According to r2SCAN, V2MoGe6 (C222) has a DOS at E_F of 0.28 per eV per atom.

At the r2SCAN level, BaAu2Zn4 (Pnma) shows a DOS at E_F of 0.37 per eV per atom.

At the r2SCAN level, SrCu4Bi (F-43m) shows a DOS at E_F of 0.25 per eV per atom.

According to r2SCAN, Y3Ru2Ge (P4/mmm) has a DOS at E_F of 0.39 per eV per atom.

At the r2SCAN level, Ti4Ir2Cu3 (P-3m1) shows a DOS at E_F of 0.40 per eV per atom.

According to r2SCAN, NbMn4Pt (F-43m) has a DOS at E_F of 0.84 per eV per atom.

At the r2SCAN level, Sr3Ga4Si2 (C2/m) shows a DOS at E_F of 0.29 per eV per atom.

At the r2SCAN+rVV10 level, LiTl2U2S6 (C2/m) shows a DOS at E_F of 0.13 per eV per atom.

At the r2SCAN level, Rb2Pd2US4 (C2/m) shows a DOS at E_F of 0.22 per eV per atom.

According to r2SCAN, Pt4In (I4/m) has a DOS at E_F of 0.87 per eV per atom.

According to r2SCAN, Cr6MnFe (P4/mmm) has a DOS at E_F of 0.36 per eV per atom.

According to r2SCAN, ordered Ta2.5Nb2.5W (C2/m) has a DOS at E_F of 1.07 per eV per atom.